Simulation summary

| Compound | Space group | Case | measured | Method | Remark | Result |
|---|---|---|---|---|---|---|
| Nb2RhAg3S6 | R-3m | - | - | DFT (r2SCAN) | - | hole density-of-states effective mass 2.12 m₀; splitting between the top two valence bands at the VBM 0.00 eV; minimum splitting between the top two valence bands near the VBM 0.00 eV; e–h directional contrast 11.9; heavier-carrier mean m* 0.64 m₀ |
| tetragonal TlInSe2 | I4/mcm | - | band gap 1.1 eV | hybrid DFT (HSE06) | - | calculated band-gap energy 1.1 eV |
| In2Pd3Nb | P4/mmm | - | - | DFT (r2SCAN) | - | crystallographic density D_x 10.46 g cm⁻³; energy relative to competing phases 75 meV atom⁻¹; cohesive energy per atom 4.35 eV/atom; D(E_F) 0.56 per eV per atom |
| AuSCl | P21/c | - | - | derived from perturbation theory for the dielectric response (r2SCAN) | - | n_γ − n_β 0.258 |
| ZnGeO3 ilmenite | - | - | - | DFT (r2SCAN) | - | magnetization M 0.0 μ_B/atom |
| WBi2O6 | Aea2 | - | - | r2SCAN, static, by perturbation theory | - | zero-frequency second-order non-linear optical coefficient d of the powder 7.25 pm/V; maximum static nonlinear optical coefficient d over all directions for parallel polarisations 9.90 pm/V |
| PtBaRa7 | I4mm | - | - | PBEsol with the coupling to phonons | - | linear specific heat coefficient 13.07 mJ/(mol K²) |
| NbScMg2O6 | R3 | - | - | DFT-PBEsol | - | crystallographic density D_x 4.29 g cm⁻³ |
| SnBa3KSb | Pmc21 | - | - | DFT (r2SCAN) | - | electronic part of the relative permittivity at the r²SCAN level 10.79 |
| PtCa3 | Cmcm | - | - | DFT (LDA) | - | volume 28 A^3/atom |
| RbNi3HgS2 | R-3m | - | - | phonons alone in PBEsol, at 300 K | - | electron MFP at 300 K 25.4 nm |
| ZrPtP | P-6m2 | - | - | DFT-PBEsol | - | magnetization M 0.0 μ_B/atom |
| Rh3Te4 | C2/m | - | - | PBEsol, fully quasi-harmonic | - | mean linear thermal expansion coefficient at 300 K (full QHA, PBEsol) 9.3 ppm/K |
| AlLiCl4 | I-4 | - | - | r2SCAN+rVV10 | - | lowest Γ-point optical vibrational wavenumber 70 cm^-1; frequency of the highest optical mode at the Γ point (LO–TO splitting included) 525 cm^-1; mean infrared-active phonon frequency 166 cm^-1 |
| NiMgB | Pnma | - | - | DFT (r2SCAN) | - | magnetization M 0.0 μ_B/atom |
| inverse perovskite SrLiH3 | Pm-3m | - | - | hybrid DFT (HSE06) | - | calculated smallest valence-to-conduction band separation at the same k-point 3.94 eV |
| InScAg2F12 | P-1 | - | - | DFT (r2SCAN) | - | volume 15 A^3/atom |
| AgPd2S3 | P-3m1 | - | - | DFT (r2SCAN) | - | crystallographic density D_x 6.26 g cm⁻³; energy relative to competing phases 29 meV atom⁻¹; cohesive energy per atom 3.64 eV/atom |
| ThRaTe4 | P21 | gap: G0W0, wavelength: 1064, thickness: 500 | - | r2SCAN+rVV10 | - | calculated Kane energy at the minimum direct band gap 2.72 eV |
| Cs2RbLuF6 | Fm-3m | - | - | hybrid DFT (HSE06) | - | calculated smallest valence-to-conduction band separation at the same k-point 8.13 eV |
| Ra2TiO4 | Cmcm | - | - | r2SCAN+rVV10 | with a line 88% as strong at 252 cm⁻¹ | phonon frequency ω of the strongest Raman-active mode with 120 < ω < 400 cm⁻¹ 301 cm^-1 |
| Ti3CSb | Cmcm | wavelength: 633, thickness: 10 | - | DFT-PBEsol | - | smallest eigenvalue of the plasma frequency tensor 2.28 eV; reflectance (633 nm) 47 %; −ε_1/ε_2 at 633 nm 0.00; CIE L* 73; CIELAB a* 1; CIE b* 3 |
| CuRh2Co2B2 | Cmmm | - | - | DFT (r2SCAN) | - | formation enthalpy -0.1 eV/atom |
| LiBH4 | P213 | - | - | hybrid DFT (HSE06) | - | calculated band-gap energy 7.4 eV |